## CoCu (P-6m2)
PBE results
remark: without LO-TO splitting
highest optical phonon frequency at Γ: 259 cm^-1

## Au2InSnSb2 (R3m)
MACE-MPA-0 (machine-learned potential) results
remark: doubtful: it relaxed to a cell whose proportions differ from the given one's by over 8%; without LO-TO splitting
highest optical phonon frequency at Γ: 117 cm^-1

## Fe3Co2Ni (P4/mmm)
PBE results
remark: without LO-TO splitting
highest optical phonon frequency at Γ: 257 cm^-1

## Na2LiCo3O6 (C2/m)
PBE results
remark: without LO-TO splitting
highest optical phonon frequency at Γ: 579 cm^-1